First-principles data

[HSE06] V3PtN in C2/m, (100) surface, 13.2 Å film: calculated energy gap = 0.00 eV
[vdW-DF2] YPdGa2 (010) in Cmcm, 5.0 Å film: density of states within about 0.2 eV of the Fermi energy = 0.777 states/eV per atom